{"compound": "F-modified Mo(100) (10.1 F nm⁻² added to the bare surface)", "system": "recoil ejection of Mo from the surface, kick along the outward normal to the Mo atom, which has 9 Mo-Mo and 2 Mo-F bonds to the surface and lies 1.43 Å below the highest atom, 0.79 nm² cell at 0 K, one trajectory after a recoil of 9.609 eV", "method": "r2SCAN molecular dynamics", "surface-normal KE of Mo (t = 119.91 fs) [eV]": 1.99, "surface-normal KE of Mo (t = 149.33 fs) [eV]": 1.04, "surface-normal KE of Mo (t = 188.56 fs) [eV]": 0.68}